MACE-MPA-0 (machine-learned potential) run on orthorhombic ordered NbAs0.5P0.5 (No. 44), +1% biaxial strain in the (100) plane finished: energy relative to the unstrained cell = 3.386 meV/atom, mean in-plane stress, positive in tension = 3.208 GPa
MACE-MPA-0 (machine-learned potential) run on monoclinic CdGeH2O4 (No. 6), -0.5% biaxial strain in the (001) plane finished: energy relative to the unstrained cell = 0.303 meV/atom, mean in-plane stress, positive in tension = -1.037 GPa
BLYP+D3 run on orthorhombic CdSeTeZn (No. 25), -0.8% biaxial strain in the (100) plane finished: energy relative to the unstrained cell = 0.951 meV/atom, mean in-plane stress, positive in tension = -0.660 GPa
CHGNet 0.3.0 (machine-learned potential) run on orthorhombic Pb2SeSnTe2 (No. 44), -0.8% biaxial strain in the (010) plane finished: energy relative to the unstrained cell = 0.542 meV/atom, mean in-plane stress, positive in tension = -0.312 GPa
GFN1-xTB (tight binding) run on rhombohedral ordered AlP0.4As0.6 (No. 160), -1% biaxial strain in the (0001) plane finished: energy relative to the unstrained cell = 1.978 meV/atom, mean in-plane stress, positive in tension = -1.498 GPa
DFT (PBE) run on ordered Sn0.5Ge0.5S2, isolated sheet, +1% uniaxial strain in its plane, at right angles to a shortest lattice vector finished: energy relative to the unstrained cell = 0.735 meV/atom, uniaxial stress, positive in tension = 0.716 N/m
PET-OMat-S (machine-learned potential) run on hexagonal HfMo2N3 (No. 194), +3% biaxial strain in the (11-20) plane finished: energy relative to the unstrained cell = 36.73 meV/atom, mean in-plane stress, positive in tension = 18.19 GPa
DFT (PBE) run on monoclinic Al2NbO8Ta (No. 8), +2.4% biaxial strain in the (010) plane finished: energy relative to the unstrained cell = 13.72 meV/atom, mean in-plane stress, positive in tension = 7.355 GPa
SevenNet-0+D3(BJ) (machine-learned potential) run on Au2ClBr (I41md), -2.4% biaxial strain in the (001) plane finished: energy relative to the unstrained cell = 2.728 meV/atom, mean in-plane stress, positive in tension = -0.686 GPa
DFT (PBEsol) run on PtSSe, sheet, +4.8% biaxial strain in its plane finished: energy relative to the unstrained cell = 52.57 meV/atom, mean in-plane stress, positive in tension = 4.336 N/m
DFT (PBEsol) run on monoclinic C2Co3Ni (No. 6), +2.4% biaxial strain in the (001) plane (remark: doubtful) finished: energy relative to the unstrained cell = 10.05 meV/atom
revTPSS run on LaYLu2O6 (Pm), -1% uniaxial strain along [100] finished: energy relative to the unstrained cell = 2.966 meV/atom, uniaxial stress, positive in tension = -1.671 GPa